Calculated properties

With r²SCAN, we obtain for InLaO in P4/nmm, No. 129 an E_f of -2.28 eV atom⁻¹.

Calculations on YRh2Si in P63/mmc with r²SCAN yield an E_f of -1.08 eV atom⁻¹.